Simulation summary

| crystal | symmetry | theory | formation energy [eV atom⁻¹] |
|---|---|---|---|
| TlP$_6$Br | Pc | DFT (LDA) | -0.12 |
| BaRu$_2$O$_6$ | Fm$\bar{3}$m | DFT (r2SCAN) | -1.48 |
| U$_4$ZrC$_3$ | R$\bar{3}$m | DFT-PBE | -0.34 |
| Cu2Mn3O8 | C2/m | r²SCAN+U | -1.52 |
| Hf$_3$Rh$_3$Sb$_2$As | Imm2 | DFT (r2SCAN) | -1.05 |
| LuCo3Ge2 | P6/mmm | DFT (r2SCAN) | -0.33 |
| AlSiN2H | Pca21 | DFT-PBE | -0.88 |
| CoFeTi2O6 | R3 | DFT-PBE | -2.16 |